Simulation summary

gas-phase electron–RuO3F collision process yielding the RuO2F⁺ fragment ion, a neutral O atom and 2 free electrons; ωB97M-V//ωB97X-D3(BJ) (remark: not checked against measurements; unsure, as CCSD(T) disagrees; the double hybrid and the other functionals disagree; a ground state's spin is unsure); thermochemical threshold energy at 0 K: 13.84 eV
Cl-loss channel forming Se(NH2)⁻ in DEA to gaseous SeCl(NH2); B2GP-PLYP-D3(BJ)//ωB97X-D3(BJ) (remark: not checked against measurements); thermochemical threshold energy at 0 K: 1.18 eV
gas-phase dissociative electron attachment e⁻ + AlH2(NMe2) → AlH(NMe2)⁻ + H; ωB97M-V//ωB97X-D3(BJ) (remark: not checked against measurements); thermochemical threshold energy at 0 K: 2.59 eV
the gas-phase dissociative electron attachment e⁻ + SiH3(NEt2) → SiH2(NEt2)⁻ + H; PBE0-D3(BJ)//ωB97X-D3(BJ) (remark: not checked against measurements); thermochemical threshold energy at 0 K: 2.56 eV
gas-phase dissociative ionization e⁻ + BuPO3H2 → CH3CH2CH2CH2P(O)OH⁺ + OH + 2 e⁻, parent molecule: butylphosphonic acid; PBE0-D3(BJ)//ωB97X-D3(BJ) (remark: not checked against measurements); thermochemical threshold energy at 0 K: 12.00 eV
Br⁻ + MoClBr⁺ ion-pair channel of gas-phase MoClBr2 under electron impact; CCSD(T)//ωB97X-D3(BJ) (remark: not checked against measurements); thermochemical threshold energy at 0 K: 8.55 eV
dissociative (e,2e) reaction of gas-phase TiH2Cl2 leading to neutral TiHCl2 and the H⁺ ion; ωB97M-V//ωB97X-D3(BJ) (remark: not checked against measurements; unsure, as CCSD(T) disagrees); thermochemical threshold energy at 0 K: 15.58 eV
gas-phase dissociative electron attachment e⁻ + SiHMe → SiMe⁻ + H; B2GP-PLYP-D3(BJ)//ωB97X-D3(BJ) (remark: not checked against measurements); thermochemical threshold energy at 0 K: 2.37 eV
gas-phase ion-pair formation e⁻ + RhCp(py) → Rh(py)⁺ (rearranged) + Cp⁻ + e⁻, py: pyridine; PBE0-D3(BJ)//ωB97X-D3(BJ) (remark: not checked against measurements); thermochemical threshold energy at 0 K: 8.08 eV
gas-phase dissociative ionization e⁻ + SeCl(SMe) → SeCl⁺ + SMe + 2 e⁻; ωB97M-V//ωB97X-D3(BJ) (remark: not checked against measurements); thermochemical threshold energy at 0 K: 11.72 eV
gas-phase negative ion formation via e⁻ + WO3 → WO2 + O⁻; CCSD(T)//ωB97X-D3(BJ) (remark: not checked against measurements); thermochemical threshold energy at 0 K: 4.72 eV
gas-phase ion-pair formation e⁻ + GeMe2(NH2)2 → GeMe(NH2)2⁺ + CH3⁻ + e⁻; CCSD(T)//ωB97X-D3(BJ) (remark: not checked against measurements); thermochemical threshold energy at 0 K: 9.20 eV